compound, symmetry, case, theory, remark, result, experiment
HfGeO4, Cmmm, "B substituting for Ge, under -0.8% of biaxial strain in the (010) plane (on the ordered crystal's own axes), 1 in 4", DFT (PBEsol), -, computed widest band gap in the vicinity of the Fermi level 2.493 eV; computed energy of the lowest unoccupied state relative to the highest occupied state 0.000 eV, -
Y2Sc2InN5, "C2/m, #12", "neutral N-site vacancy (next to 2 Sc and 4 Y), 30-atom cell", DFT (PBEsol), -, computed widest band gap in the vicinity of the Fermi level 0.774 eV; computed energy of the lowest unoccupied state relative to the highest occupied state 0.000 eV, -
Sc2O2S, "P63/mmc, #194", "Ti replacing Sc, 1 in 12", DFT (PBE), -, computed widest band gap in the vicinity of the Fermi level 1.658 eV; computed energy of the lowest unoccupied state relative to the highest occupied state 0.000 eV, -
Ge2CO2, "I-4m2, #119", "N replacing O, under -0.5% of biaxial strain in the (001) plane (on the ordered crystal's own axes), 1 in 10", PBE0@PBE, -, computed widest band gap in the vicinity of the Fermi level 3.232 eV; computed energy of the lowest unoccupied state relative to the highest occupied state 3.232 eV; net spin magnetisation per cell 1 μB; highest spin moment of any atom 0.296 μB, -
InAlS3, R32, "Ge substituting for Al, 1 in 6", DFT (PBEsol), -, computed widest band gap in the vicinity of the Fermi level 0.580 eV; computed energy of the lowest unoccupied state relative to the highest occupied state 0.000 eV, -
ReNCl4, "I4, #79", -, DFT (LDA), doubtful, computed widest band gap in the vicinity of the Fermi level 0.736 eV, -
Cd2SeSO8, "Pm, #6", -, DFT (PBEsol), -, computed widest band gap in the vicinity of the Fermi level 2.175 eV; computed energy of the lowest unoccupied state relative to the highest occupied state 2.175 eV, -
BiSb3O4Br4, -, "Sn replacing Sb (site 2 of 2) in a sheet, 1 in 6", HSE03, -, computed widest band gap in the vicinity of the Fermi level 0.862 eV; computed energy of the lowest unoccupied state relative to the highest occupied state 0.854 eV; net spin magnetisation per cell 1 μB; highest spin moment of any atom 0.173 μB, -
Si, -, "C at a substitutional site, 1.85% C", DFT (PBE), -, computed widest band gap in the vicinity of the Fermi level 0.319 eV; computed energy of the lowest unoccupied state relative to the highest occupied state 0.319 eV, "undoped Si (cubic, Fd-3m): band gap = 1.12 eV (298 K)"
GeSi2N4, I-42d, "B substituting for Si, 1 in 8", PBE+D3(BJ), -, computed widest band gap in the vicinity of the Fermi level 3.179 eV; computed energy of the lowest unoccupied state relative to the highest occupied state 0.000 eV, -
YAl5N6, "P3m1, #156", -, hybrid DFT (HSE06), -, computed widest band gap in the vicinity of the Fermi level 3.674 eV; computed energy of the lowest unoccupied state relative to the highest occupied state 3.674 eV, -
MgZnSi2O6, R3, "neutral Zn-on-Mg antisite, 40-atom cell", HSE06@PBE, -, computed widest band gap in the vicinity of the Fermi level 6.470 eV; computed energy of the lowest unoccupied state relative to the highest occupied state 6.470 eV, -
Ba2CoO4, "Pnma, #62", "Fe replacing Co, 1 in 4", hybrid DFT (HSE06), not the ground state, computed widest band gap in the vicinity of the Fermi level 2.205 eV; computed energy of the lowest unoccupied state relative to the highest occupied state 2.205 eV; net spin magnetisation per cell 19 μB; highest spin moment of any atom 3.037 μB, -
ordered Sc0.6Ga0.2Al0.2N, "Cm, #8", "neutral Sc-site vacancy (site 3 of 3), 30-atom cell", DFT (PBEsol), -, computed widest band gap in the vicinity of the Fermi level 1.116 eV; computed energy of the lowest unoccupied state relative to the highest occupied state 0.000 eV, -
AlPS4, P-42c, -, PBE+D3(BJ), -, computed widest band gap in the vicinity of the Fermi level 2.419 eV; computed energy of the lowest unoccupied state relative to the highest occupied state 2.419 eV, -
Sb2Ge3O9, -, "Si replacing Ge in a sheet, 1 in 6", DFT (r2SCAN), -, computed widest band gap in the vicinity of the Fermi level 4.703 eV; computed energy of the lowest unoccupied state relative to the highest occupied state 4.703 eV, -